- monoclinic VTaTe3 (space group C2/m): r2SCAN+rVV10 formation energy -0.42 eV/atom